Ga3Al2N2P3 [I-4m2, #119], neutral Ga antisite on the Al site (Ga_Al), 50-atom cell, from the pure elements; PET-OMat-S (machine-learned potential); ΔEf: 0.98 eV
Cd5Pb3Sn2Se4Te6 [C2, #5]; GGA-PBEsol (remark: doubtful: the cell and its end members may not have kept one structure); mixing energy relative to Pb4SnSe2Te3 and Cd4SnSe2Te3 in the Imm2 structure: 23.51 meV per atom
D0a NbPt3, (100) facet, 4.6 Å film; HSE (remark: doubtful: it includes the strain energy of another functional's geometry); E_surf: 1.98 J/m2
BaCaC2O6 [P21/m, #11], P-for-O substitution (P_O) (site 4 of 4), 1 in 24; r²SCAN (remark: doubtful: the cell isn't fully relaxed); calculated max. energy gap near EF: 2.556 eV; calculated electronic gap between occupied and empty levels: 1.377 eV
BeZn3Te2S2 [Cmm2, #35]; r²SCAN; atomic volume: 22.2 Å³/atom
Zr3Ti3SiAs2 [P-62m, #189]; HSE (remark: doubtful: it includes the strain energy of another functional's geometry); ΔHf: -1.10 eV atom⁻¹
AlN [Fm-3m]; MVS; calculated max. energy gap near EF: 5.933 eV; calculated electronic gap between occupied and empty levels: 5.933 eV [measured: AlN (phase not stated): band gap 6.2 eV (extrapolated to 0 K, Varshni fit)]
Fe5Co3PdNi [P4mm], (110) surface, 7.6 Å film; vdW-DF (remark: doubtful: it includes the strain energy of another functional's geometry); E_surf: 2.06 J/m2